{"compound": "Ag2GaAl6 intermetallic", "space_group": "C2/m, No. 12", "method": "hybrid DFT (HSE06)", "density of states within about 0.4 eV of the Fermi energy [states/eV per atom]": 0.353}
{"compound": "Tl5Br3I2", "space_group": "C2/m, No. 12", "system": "point defect Va_Br^0 (6-fold site), 30 atoms per supercell, pure elements as reference", "method": "DFT (PBEsol)", "energy of formation [eV]": 2.88}
{"compound": "CsHSe", "space_group": "P2_1/m, No. 11", "method": "DFT (PBEsol)", "directionally averaged hole effective mass (harmonic mean) [mₑ]": 0.852}
{"compound": "HfZrSe2Te2", "space_group": "Pm", "method": "r2SCAN+D3(BJ)", "average volume per atom [Å³ per atom]": 28.4}
{"compound": "rubidium nickel tribromide(11-20) slab", "space_group": "P6_3/mmc, No. 194", "system": "10.9 Å thick film", "method": "DFT (PBEsol)", "remark": "not the ground state", "surface energy [J m-2]": 0.15}
{"compound": "Gadox (gadolinium oxysulfide)", "system": "(11-20) surface, 3.8 Å thick film", "method": "HSE03", "VBM depth below vacuum [eV]": 5.35}
{"compound": "BaPdIn", "space_group": "C2/m", "system": "(010) surface, 7.1 Å film", "method": "DFT-LDA", "work function φ [eV]": 2.60}
{"compound": "manganese tantalum oxide Mn2Ta2O7", "space_group": "C2/m, No. 12", "method": "r2SCAN+rVV10", "remark": "not the ground state", "computed largest spacing between adjacent energy levels near the Fermi level [eV]": 2.241, "computed highest occupied to lowest unoccupied eigenvalue gap [eV]": 2.241}
{"compound": "cryolite-type sodium hexafluoroscandate", "method": "hybrid DFT (HSE06)", "computed largest spacing between adjacent energy levels near the Fermi level [eV]": 9.146, "computed highest occupied to lowest unoccupied eigenvalue gap [eV]": 9.146}
{"compound": "Ca3Cu2O4Br2", "space_group": "I4/mmm", "method": "MACE-MPA-0 (machine-learned potential)", "remark": "doubtful: it includes the strain energy of another functional's geometry", "heat of formation [eV per atom]": -1.99}
{"compound": "Sr3Cu2Ga7 intermetallic", "space_group": "C2/m, No. 12", "method": "DFT (PBEsol)", "heat of formation [eV per atom]": -0.38}
{"compound": "Zr2AuAg intermetallic", "space_group": "P4mm, No. 99", "method": "HISS", "density of states within about 0.4 eV of the Fermi energy [states/eV per atom]": 0.414}
{"compound": "Cu2ZnSiS2Se2", "space_group": "C2, No. 5", "method": "AM05", "computed largest spacing between adjacent energy levels near the Fermi level [eV]": 0.902, "computed highest occupied to lowest unoccupied eigenvalue gap [eV]": 0.902}
{"compound": "Mg2Zn2Se3Te", "space_group": "Cm, No. 8", "system": "point defect Sb_Se (next to 1 Mg and 3 Zn), 1 in every 12 substituted", "method": "EV93", "total spin magnetic moment of the cell [Bohr magnetons]": 0.992, "largest atomic spin magnetic moment [Bohr magnetons]": 0.239}
{"compound": "FeAl6 intermetallic", "space_group": "Cmcm, No. 63", "system": "point defect Zn_Al (site 2 of 3), 1 in every 24 substituted", "method": "DFT (r2SCAN)", "unit-cell parameter a [Å]": 7.387, "length of lattice vector b [Å]": 6.380, "c [Å]": 8.689, "average distance from the impurity site to the 11 nearest atoms [Å]": 2.714, "relative change in volume per atom [%]": -0.277}
{"compound": "cadmium mercury zinc sulfide Cd3HgZnS5", "space_group": "R3m, No. 160", "system": "(11-20) surface, 8.1 Å thick film", "method": "Stillinger-Weber (force field)", "surface energy [J m-2]": 0.89}
{"compound": "K2MoOF5", "space_group": "I4mm, No. 107", "method": "DFT (r2SCAN)", "remark": "doubtful", "directionally averaged hole effective mass (harmonic mean) [mₑ]": 7.315}
{"compound": "Mg8SiGe3O16", "space_group": "Pm, No. 6", "method": "DFT (r2SCAN)", "average volume per atom [Å³ per atom]": 10.7}
{"compound": "UPt intermetallic", "space_group": "Cmcm, No. 63", "experiment": "saturation moment per atom 0.113 μB (CrB type)", "method": "PBEsol+SOC", "remark": "doubtful: this method may have relaxed the cell to another structure than the given one", "net spin moment [Bohr magnetons per atom]": 0.22}
{"compound": "SrCa2As2P", "space_group": "Amm2", "method": "DFT (r2SCAN)", "average volume per atom [Å³ per atom]": 27.2}
{"compound": "SbSeCl", "space_group": "P2_1/m, No. 11", "system": "atomically thin sheet, thickness of 2 layers", "method": "HSE12s", "computed direct band gap [eV]": 1.773}
{"compound": "Y8GeAs3Te3", "space_group": "R-3m", "system": "neutral Y vacancy (6-fold site), 30-atom cell, from the pure elements", "method": "DFT (r2SCAN)", "energy of formation [eV]": 2.69}
{"compound": "lithium palladium hydride LiPdH", "space_group": "P4/mmm, No. 123", "system": "(110) surface, 9.7 Å thick film", "method": "r2SCAN+SOC", "remark": "doubtful: it includes the strain energy of another functional's geometry", "surface energy [J m-2]": 0.95}
{"compound": "V5Pt4Ni intermetallic", "space_group": "P4/mmm, No. 123", "system": "(101) surface, 5.3 Å thick film", "method": "BEEF-vdW", "density of states within about 0.2 eV of the Fermi energy [states/eV per atom]": 1.098}
{"compound": "NbNi2Al intermetallic", "space_group": "P6_3/mmc, No. 194", "method": "hybrid DFT (HSE06)", "remark": "doubtful: it includes the strain energy of another functional's geometry", "heat of formation [eV per atom]": -0.46}
{"compound": "magnesium zinc sulfide MgZnS2", "space_group": "Pnma, No. 62", "system": "(010) surface, 9.1 Å thick film", "method": "HISS", "computed direct band gap [eV]": 3.893}
{"compound": "chalcopyrite AgAlS2", "space_group": "I-42d", "system": "Hg substituting for Ag, 1 in 8", "experiment": "undoped AgAlS2 (chalcopyrite, I-42d): band gap 3.13 eV", "method": "hybrid DFT (HSE06)", "computed largest spacing between adjacent energy levels near the Fermi level [eV]": 2.072, "computed highest occupied to lowest unoccupied eigenvalue gap [eV]": 0.000}
{"compound": "Mn4Fe3RuNi4Ga4", "space_group": "P-43m, No. 215", "method": "hybrid DFT (HSE06)", "computed E_gap [eV]": 0.00}
{"compound": "bismuth niobate(110) slab", "space_group": "Cmc2_1, No. 36", "system": "7.6 Å thick film", "method": "MS2", "remark": "doubtful: it includes the strain energy of another functional's geometry", "surface energy [J m-2]": 0.48}
{"compound": "La2Ta2O5Se2", "space_group": "I4/mmm, No. 139", "system": "point defect Va_Se^0, supercell of 33 atoms", "method": "DFT (PBEsol)", "density of states within about 0.4 eV of the Fermi energy [states/eV per atom]": 0.336}
{"compound": "CaPS3", "system": "point defect Va_Ca^0 in a sheet, supercell of 40 atoms", "method": "hybrid DFT (HSE06)", "computed largest spacing between adjacent energy levels near the Fermi level [eV]": 3.455, "total spin magnetic moment of the cell [Bohr magnetons]": 2, "largest atomic spin magnetic moment [Bohr magnetons]": 0.203}
{"compound": "Ta5Mo4Ni intermetallic", "space_group": "P4/mmm, No. 123", "method": "SevenNet-0 (machine-learned potential)", "remark": "without LO-TO splitting", "highest-frequency Γ mode without LO–TO splitting [1/cm]": 164}